non-crystalline SiO2 bearing 4.1 surface OH groups per nm², reaction (O)2GaMe* + H2O → (O)2Ga(OH)* + CH4 (co-reactant's ligand exchange; following O-H* + GaMe3 → O-GaMe2* + CH4 and then O-H* + O-GaMe2* → (O)2GaMe* + CH4; the grafted Ga is bonded to two O of the surface), cell area 1.45 nm² | transition-state theory on HSE06-D3(BJ)//r²SCAN+rVV10 with a ωB97M-V cluster correction (remark: r2SCAN+rVV10 missed its lab check on barriers; one patch of a glass that a learned potential made) | log10 surface reaction rate constant (s⁻¹, from the adsorbed state, 400 °C) -0.2